Computed values

zinc-blende SiGe [F-43m], P atom occupying a Si lattice site next to a P atom occupying a Ge lattice site, an ordered alloy, charge +1, spin 1/2, about C3v symmetry, nucleus: Ge with 4 Si at 2.40 Å, 6.19 Å from the atom with the most spin, mean of 3 alike
functional: r²SCAN on HSE06 geometries
remark: rough, as it's sensitive to the k-mesh; the isotropic part lacks core polarization
⁷³Ge Fermi contact hyperfine interaction: -9.78 MHz
⁷³Ge axial hyperfine parameter b (defined by A∥ = a + 2b): -0.69 MHz

CH3CHOH on Rh(111) in the presence of preadsorbed Cp (1.9 × 10¹⁴ cm⁻²), lateral cell area: 1.57 nm²
functional: rev-vdW-DF2
remark: this method missed its lab check on clean surfaces; the clean surface's cell may differ in width
ΔΔE_ads vs. clean surface (positive = weaker binding): 0.13 eV